formula	symmetry	method	result
triclinic RbTiI3	P1, triclinic	r²SCAN+U+rVV10	average QTAIM charge of Rb 0.86 e; average QTAIM charge of Ti 1.36 e; average QTAIM charge of I -0.74 e
La2Ni2Ge	Immm	DFT (r2SCAN)	average QTAIM charge of La 1.24 e; average QTAIM charge of Ni -0.72 e; average QTAIM charge of Ge -1.04 e
monoclinic LiAc2RuO6	P21/c, monoclinic	DFT (r2SCAN)	average QTAIM charge of Li 0.90 e; average QTAIM charge of Ac 2.29 e; average QTAIM charge of Ru 2.05 e; average QTAIM charge of O -1.26 e
orthorhombic Sc3Sn7	Cmmm, orthorhombic	DFT (r2SCAN)	average QTAIM charge of Sc 1.42 e; average QTAIM charge of Sn -0.61 e
YInSe3	R3m	r²SCAN+rVV10	average QTAIM charge of Y 1.95 e; average QTAIM charge of In 1.14 e; average QTAIM charge of Se -1.03 e
LaBiAl2O6	Imm2	DFT (r2SCAN)	average QTAIM charge of La 2.17 e; average QTAIM charge of Bi 1.94 e; average QTAIM charge of Al 2.59 e; average QTAIM charge of O -1.55 e
Ca2Ga5Sn	Cmcm	DFT (r2SCAN)	average QTAIM charge of Ca 1.38 e; average QTAIM charge of Ga -0.35 e; average QTAIM charge of Sn -0.99 e
Fr2GeS3	C2/m	r²SCAN+rVV10	average QTAIM charge of Fr 0.83 e; average QTAIM charge of Ge 1.41 e; average QTAIM charge of S -1.02 e
monoclinic La4RuGa	C2/c, monoclinic	DFT (r2SCAN)	average QTAIM charge of La 0.84 e; average QTAIM charge of Ru -1.63 e; average QTAIM charge of Ga -1.75 e
rhombohedral SrMgPd2Ga4	R-3m, rhombohedral	DFT (r2SCAN)	average QTAIM charge of Sr 1.37 e; average QTAIM charge of Mg 1.62 e; average QTAIM charge of Pd -1.08 e; average QTAIM charge of Ga -0.21 e
TiRhSn	P63/mmc	DFT (r2SCAN)	average QTAIM charge of Ti 1.23 e; average QTAIM charge of Rh -1.22 e; average QTAIM charge of Sn -0.01 e
orthorhombic BaSnF4	Amm2, orthorhombic	DFT (r2SCAN)	average QTAIM charge of Ba 1.74 e; average QTAIM charge of Sn 1.60 e; average QTAIM charge of F -0.84 e